Computed values

formula; symmetry; method; computed direct band gap [eV]
triclinic MoGaCuO5; P-1, No. 2; r2SCAN; 0.24